{"formula": "Cd2HgO3", "sg": "R-3m", "case": "(10-10) surface, 4.9 Å film", "xc": "HLE17", "remark": "doubtful: the run may have ended in a false, metastable or unconverged electronic or spin state", "work function Φ [eV]": 5.99}
{"formula": "HfZrBiSb", "case": "slab cut parallel to the (112̄0) plane, roughly 10 angstroms thick", "xc": "HSE", "work function Φ [eV]": 3.92}